Calculated properties

When CsRb2AgF4 in Cmcm is calculated with r2SCAN, the electrons per atom (filled shells, Cs 5p) is 5.9, the band centre from the valence band top (filled shells, Cs 5p) is -6.57 eV, the electrons per atom (filled shells, Rb 4p) is 6.0, the band centre from the valence band top (filled shells, Rb 4p) is -8.57 eV, the electrons per atom (filled shells, Ag 4d) is 9.9 and the band centre from the valence band top (filled shells, Ag 4d) is -1.03 eV.
We ran r2SCAN on tetragonal Ni1 Rh2 Zn1 in I-4m2, No. 119 and found that its elastic constant (C11) is 283 GPa, its elastic constant (C12) is 200 GPa, its elastic constant (C13) is 179 GPa, its elastic constant (C33) is 314 GPa, its elastic constant (C44) is 113 GPa and its elastic constant (C66) is 115 GPa.
When rhombohedral Br1 F1 I1 K1 in R3m, No. 160 is calculated with r2SCAN+rVV10, the mean Bader basin volume (K) is 20.7 Å³, the mean Bader basin volume (I) is 46.0 Å³, the mean Bader basin volume (Br) is 42.0 Å³ and the mean Bader basin volume (F) is 16.9 Å³.
We ran HSE06 on orthorhombic K1 Nb1 O4 Tl2 in Pmn21, No. 31 and found that its calculated least direct gap is 2.99 eV, its calculated band gap with spin-orbit coupling is 2.85 eV and its calculated least direct gap with spin-orbit coupling is 2.94 eV.
We ran r2SCAN+rVV10 on monoclinic Cs1 I4 in P21/c, No. 14 and found that its distance to the next valence band is 0.00 eV.
We ran r2SCAN on orthorhombic Au3 Cu1 Sr4 in Pmm2, No. 25 and found that its unscreened plasma energy of free electrons is 4.02 eV, its least unscreened plasma energy over polarisations is 3.09 eV, its lowest plasmon is 7.38 eV, its plasmonic quality −ε1/ε2 at 633 nm is 0.54, its sunlight absorbed by an opaque piece is 41 % and its daylight through a 10 nm film is 48 %.
We ran r2SCAN on hexagonal Ag2 Al1 Sc1 in P63/mmc, No. 194 and found that its unscreened plasma energy of free electrons is 4.32 eV, its least unscreened plasma energy over polarisations is 3.29 eV, its lowest plasmon is 11.97 eV, its sunlight absorbed by an opaque piece is 44 %, its daylight through a 10 nm film is 27 % and its width of hyperbolic range is 0.00 eV.
When CaGa2As2 in P2/m is calculated with r2SCAN, the electrons per atom (filled shells, Ga 4s) is 1.1, the band centre from the valence band top (filled shells, Ga 4s) is -6.90 eV, the electrons per atom (filled shells, Ga 4p) is 1.9, the electrons per atom (filled shells, As 4s) is 1.5, the band centre from the valence band top (filled shells, As 4s) is -11.13 eV and the electrons per atom (filled shells, As 4p) is 4.1.